{"compound": "V2TiC2", "space_group": "R-3m, #166", "method": "optB86b-vdW", "volume per atom [Å³ per atom]": 10.5}
{"compound": "Rb3AuSeS", "space_group": "R3c", "system": "on the lattice of K3AuSeS", "method": "PBEsol", "lowest optical phonon frequency at Γ (imaginary shown as negative) [cm⁻¹]": 44.42, "average electronic part of the relative permittivity": 3.873, "directionally averaged long-wavelength refractive index": 1.968, "signed birefringence (n_ε − n_ω)": 0.352}
{"compound": "ZnAu2SiS4", "space_group": "Pmn21, #31", "system": "-2.4% biaxial strain in the (001) plane", "method": "HSE06", "lattice constant a [Å]": 7.269, "cell parameter along the b axis [Å]": 7.130, "lattice parameter c [Å]": 6.508, "calculated density [g/cm^3]": 6.062, "average nearest-neighbor distance [Å]": 2.215, "shortest S nearest-neighbour distance [Å]": 2.125}
{"compound": "AlHg2CuS4", "space_group": "I-42m, #121", "system": "on the lattice of CuHg2AlSe4", "method": "r2SCANh+SOC", "calculated band gap E_g [eV]": 0.75}